Calculated properties

cubic BaTiO3 (Pm-3m), +2% biaxial strain in the (001) plane
functional: PBE
ρ: 5.807 g cm⁻³
average nearest-neighbour interatomic distance: 2.184 Å
smallest first-neighbour distance of barium: 2.852 Å
first-shell Ba bond distance (max.): 2.900 Å
perpendicular strain ε⊥ along the (001) normal: -1.372 %
measured: unstrained BaTiO3 (cubic, Pm-3m): density = 6.02 g/cm³

NiTe, 2D sheet
functional: r2SCAN
work function: 4.62 eV

Pd4GeSi (P-6)
functional: r2SCAN
formation enthalpy: -0.62 eV per atom

In2PSb (P-4m2)
functional: MACE-MPA-0 (machine-learned potential)
G_VRH: 19.05 GPa
modulus of elasticity (Hill average): 50.61 GPa
C11: 80.03 GPa
C12: 28.38 GPa
C13: 40.88 GPa
C33: 62.51 GPa

PbCdSe2 (R-3m)
functional: PBEsol
lowest ω_opt(Γ) (< 0 if imaginary): 62.82 1/cm

half-Heusler SnNiTh
functional: PBEsol
K0: 110 GPa

MoW2Si6 (C2/m), -0.5% (010) biaxial strain
functional: PBEsol
DOS within ~0.2 eV of EF: 0.083 states/eV per atom
E_strain: 1.163 meV atom⁻¹
average of the two in-plane principal stresses (tension taken as positive): -2.713 GPa

AlGaCr4C2 (P-6m2)
functional: PBE
calculated band gap: 0.00 eV